{"compound": "Al_Ga-H complex near the a-SiO2/a-InGaZnO4 interface", "system": "a-InGaZnO4 side of interface 1, d = 6.4 Å", "method": "r2SCAN meta-GGA", "remark": "one site in one model; shallow levels aren't counted", "stable charge across the gap of amorphous InGaZnO4 [e]": 1}